Simulation summary

## barium magnesium boride BaMg4B5 (P4/mmm, #123)
r²SCAN results
atomic volume: 16.2 Å³/atom